Simulation summary

[LDA] Ag2Ge4As3P3 (space group P1) (remark: doubtful: it includes the strain energy of another functional's geometry): E_mix (ref. AgGe2P3 and AgGe2As3, both Cc) = 13.42 meV/atom
[PBEsol+D3] Ag2Ge4As5P (space group P1) (remark: doubtful: it includes the strain energy of another functional's geometry): E_mix (ref. AgGe2P3 and AgGe2As3, both Cc) = 2.598 meV/atom